Simulation summary

formula  system  theory  remark  result
(2×1)-reconstructed Si(100) carrying one F on every dimer atom  etch step F2(g) → F (on a further Si) + F (on the site's own Si and its neighbour Si), with the surface's Si-Si parted (the first reaction of F2 near the Si-O back bond of (*O)(*Si)(*SiF)SiF; O inserted in one of its back bonds), 1.18 nm² cell  HSE06-D3(BJ)//r²SCAN+rVV10  not checked against measurements  reactant adsorption energy before reaction (negative means binding) -0.05 eV; reaction energy referenced to the separated reactants -6.56 eV
geminal-silanol-terminated α-quartz SiO2(0001) (9.7 OH nm⁻²)  etch step (*O)SiF3 + COF2(g) → *OCOF + SiF4(g) (COF2 breaking the last Si-O back bond; once the site has reacted with 1 HF), 1.44 nm² cell  RPBE//r²SCAN+rVV10  not checked against measurements  E_ads of the reactant (negative if bound) 0.21 eV; net energy change from isolated reactants to isolated products -0.66 eV; final-state energy relative to the separated reactants (products still adsorbed) 0.56 eV
otherwise H-covered 4H-SiC(0001) with bilayer steps  reaction N2(g) → N2* (addition to dangling bonds; one N atom bonds to each site) at an atom of a step's edge and the lower terrace's nearest (bare C and bare Si), 2.62 nm² cell  HSE06-D3(BJ)//r²SCAN+rVV10  not checked against measurements; one of the step's bonds has already formed  reactant adsorption energy (negative if bound) -0.53 eV
hydrogen-covered Si(001) with a (2×1) reconstruction  reaction Si2Cl6(g) + H* → SiCl3* + SiHCl3(g) (exchange with a surface group; the two bonds swap partners) at a surface Ge atom next to Si, 2.36 nm² cell  rev-vdW-DF2//r²SCAN+rVV10  not checked against measurements  E_ads before reaction (negative = bound) -0.49 eV; net energy change from isolated reactants to isolated products -0.65 eV; energy change on going from infinitely separated reactants to surface-bound products, before any desorb -0.97 eV; ΔE for desorption of the volatile product 0.33 eV
(0001) surface of β-Si3N4 covered by 6.0 NH2 and 6.0 NH per nm²  reaction N-ZrCl3* + NH3 → N-ZrCl2(NH2)* + HCl (co-reactant's ligand exchange; following N-H* + ZrCl4 → N-ZrCl3* + HCl; the grafted Zr is bonded to one N and three NH2 of the surface), 1.50 nm² cell  ωB97M-V//r²SCAN+rVV10  not checked against measurements  reactant adsorption energy (negative if bound) -0.49 eV; E(separated products) − E(separated reactants) 1.30 eV; overall reaction energy at the best site found, separated reactants to separated products 1.27 eV; reaction energy excluding product desorption (separated reactants to adsorbed products) 0.87 eV; energy cost of desorbing the gaseous product from the surface 0.43 eV
otherwise hydrogen-covered germanium (001)-(2×1) surface  reaction SiHCl3(g) → SiCl3* + H* (dissociative adsorption) at the two atoms of one dimer (bare Ge and bare Ge), 2.56 nm² cell  HSE06-D3(BJ)//r²SCAN+rVV10  not checked against measurements  reactant adsorption energy (negative if bound) -0.57 eV; energy of reaction, from isolated reactants to product -2.09 eV